## amorphous Ga-Zn oxide (Ga:Zn = 5:1), Ga atom (bonded to 4 O; 3.83 Å from the defect) at an O vacancy with one H 2.2 Å away (charge -1; as H on metal; the missing O was bonded to 2 Ga and 1 Zn; the metals nearest to the vacant site are Ga at 1.6 Å, Ga at 1.7 Å, Zn at 2.4 Å, Ga at 3.0 Å and Ga at 3.1 Å)
HSE06 on r²SCAN geometries results
remark: such values missed their lab check; a learned potential made the glass; metals trap two of the electrons
C_Q(⁷¹Ga): 16.9 MHz

## amorphous oxide of In and Ga in the atomic ratio 1:5, Ga atom (bonded to 4 O; 3.19 Å from the defect) at an O vacancy with one H 2.2 Å away (charge -1; as H on metal; the missing O was bonded to 3 Ga; the metals nearest to the vacant site are Ga at 1.5 Å, Ga at 1.6 Å, Ga at 2.2 Å, In at 3.2 Å and Ga at 3.4 Å)
LAK on r²SCAN geometries results
remark: such values missed their lab check; a learned potential made the glass; metals trap two of the electrons, and in HSE06 such forms are almost never as stable as charge +1
C_Q(⁷¹Ga): -18.1 MHz

## amorphous oxide of In and Ga in the atomic ratio 1:2, Ga atom (bonded to 4 O; 3.19 Å from the defect) at an O vacancy holding two H (charge +2; as one H on metal and a hydroxyl; the missing O was bonded to 2 In and 1 Ga; nearest metals Ga at 1.9 Å, In at 2.7 Å, Ga at 3.0 Å, Ga at 3.2 Å and In at 3.4 Å)
HSE06 on r²SCAN geometries results
remark: such values missed their lab check; a learned potential made the glass
C_Q(⁷¹Ga): 13.6 MHz

## amorphous oxide of In and Ga in the atomic ratio 1:1, Ga atom (bonded to 4 O; 3.48 Å from the defect) at an O vacancy with one H 3.0 Å away (charge +1; as H on metal; the missing O was bonded to 2 In and 2 Ga; the metals nearest to the vacant site are In at 2.2 Å, Ga at 2.4 Å, Ga at 2.4 Å, In at 2.8 Å and Ga at 3.4 Å)
HSE06 on r²SCAN geometries results
remark: such values missed their lab check; a learned potential made the glass
C_Q(⁷¹Ga): -15.0 MHz

## amorphous oxide of Ga and Zn in the atomic ratio 2:1, Ga atom (bonded to 4 O; 3.54 Å from the defect) at an O vacancy holding one H (charge +1; as H on metal; the missing O was bonded to 2 Ga and 2 Zn; nearest metals Ga at 2.2 Å, Zn at 2.4 Å, Ga at 2.4 Å, Zn at 2.6 Å and Ga at 3.5 Å)
HSE06 on r²SCAN geometries results
remark: such values missed their lab check; a learned potential made the glass
C_Q(⁷¹Ga): -14.5 MHz

## Ga<sub>2</sub>O<sub>3</sub> (amorphous), Ga atom (bonded to 4 O; 3.06 Å from the defect) at an O vacancy holding two H (charge +2; as one H on metal and a hydroxyl; the missing O was bonded to 3 Ga; nearest metals Ga at 1.8 Å, Ga at 1.9 Å, Ga at 2.3 Å, Ga at 3.0 Å and Ga at 3.7 Å)
LAK on r²SCAN geometries results
remark: such values missed their lab check; a learned potential made the glass
C_Q(⁷¹Ga): -16.2 MHz